First-principles data

Zr5Zn (space group P-62m), sheared by +2.25% between the [1-100] and [11-20] axes by MACE-MPA-0 (machine-learned potential) (remark: without LO-TO splitting) => highest zone-center phonon frequency 153 cm⁻¹